Computed values

According to HSE (33% exact exchange) defect energies in mass action, GaAs, doped with 10^18.75 cm⁻³ Zn, grown at 550 °C with anion share 0.5 and 10^−3.5 bar of hydrogen, annealed at 350 °C has a log10 of the holes per cm³ of 18.75, a log10 of the compensating charge per cm³ of 12.96 and a supersaturation of -0.202 eV.
According to r2SCAN, K2SiF6 (space group R-3m) has a net magnetic moment of 0.00 μB per atom.